Computed values

- Ba2TlVO6 in I4/m: GGA-PBEsol (remark: without LO-TO splitting) highest optical phonon frequency at Γ 734 1/cm
- RhPdZnGa in P4mm, no. 99: GGA-PBEsol (remark: without LO-TO splitting) highest optical phonon frequency at Γ 221 1/cm
- Ce2N2Se in P-3m1, no. 164, -1% (0001) biaxial strain: PET-OMat-S (machine-learned potential) (remark: without LO-TO splitting) highest optical phonon frequency at Γ 440 1/cm
- CuAl2-type FeGe2, uniaxially strained by -2.4% along [001]: GGA-PBEsol (remark: without LO-TO splitting) highest optical phonon frequency at Γ 328 1/cm
- Co3Si in P6_3/mmc, no. 194: DFT-LDA (remark: without LO-TO splitting) highest optical phonon frequency at Γ 390 1/cm
- MoGaN2 in P3m1, no. 156: GGA-PBEsol (remark: without LO-TO splitting) highest optical phonon frequency at Γ 668 1/cm
- B7P2As3Sb2 in R3m, +3.6% biaxial strain in the (11-20) plane: PET-MAD-S 1.6 (machine-learned potential) (remark: without LO-TO splitting) highest optical phonon frequency at Γ 718 1/cm
- CoAsS in P2_13, no. 198: GGA-PBEsol (remark: without LO-TO splitting) highest optical phonon frequency at Γ 393 1/cm
- In2Al3As5 in I-4m2, at 1 GPa: GGA-PBEsol (remark: without LO-TO splitting) highest optical phonon frequency at Γ 370 1/cm
- NbRh2 in Cmcm, on the lattice of WRh2: GGA-PBEsol (remark: without LO-TO splitting) highest optical phonon frequency at Γ 239 1/cm
- Ti3As4 in Pnma, no. 62: GGA-PBEsol (remark: without LO-TO splitting) highest optical phonon frequency at Γ 304 1/cm
- TiAl3-type Pd3In in I4/mmm, +1.5% uniaxial strain along [110]: HSE (remark: without LO-TO splitting) highest optical phonon frequency at Γ 199 1/cm
- LaY2NC2 in P-3m1, no. 164, +1% (0001) biaxial strain: HSE (remark: without LO-TO splitting) highest optical phonon frequency at Γ 473 1/cm
- PtPbSbO6 in P312, no. 149: MACE-MPA-0 (machine-learned potential) (remark: without LO-TO splitting) highest optical phonon frequency at Γ 584 1/cm
- NiCu3Ga2 in P-3m1, no. 164: r²SCAN (remark: without LO-TO splitting) highest optical phonon frequency at Γ 268 1/cm
- YGaO2S in P4mm, no. 99: HSE (remark: without LO-TO splitting) highest optical phonon frequency at Γ 573 1/cm